Simulation summary

crystal & symmetry & theory & result \\
\hline
CsNa2Bi & R-3m & hybrid DFT (HSE06) & mean electron mass 0.07 electron masses \\
AlTiSe3 & Pnma & DFT-PBEsol & energy of formation -0.84 eV per atom \\